Calculated properties

When Rh2ZnPdBi8 (space group I4/mmm, tetragonal) is calculated with optB88-vdW (remark: doubtful), the electronic DOS in a window of about ±0.4 eV centered on the Fermi energy is 0.425 states/eV per atom and the formation energy referenced to the P4/mmm phases of RhPdBi4 and RhZnBi4 is -12.65 meV atom⁻¹. When CaCuO2 (space group P4/mmm) is calculated with r2SCAN+rVV10, the electronic DOS in a window of about ±0.4 eV centered on the Fermi energy is 0.170 states/eV per atom. We ran HSE06 on Rh substituting for Co (site 3 of 6) in IrCo11 (space group P-6m2) (9.09% Rh) (remark: doubtful: the cells may be in different spin or electronic states, so their differences needn't come from the stated change) and found that its electronic DOS in a window of about ±0.4 eV centered on the Fermi energy is 0.390 states/eV per atom, its spin polarization ratio near the Fermi energy is -23.99 %, its net spin magnetic moment per cell is 19.3 μ_B and its largest on-site spin moment is 2.140 μ_B. We ran HSE06 on a neutral scandium-on-hafnium antisite in ScHfN2 (space group P63/mmc, hexagonal) (32 atoms per supercell) and found that its electronic DOS in a window of about ±0.4 eV centered on the Fermi energy is 0.217 states/eV per atom.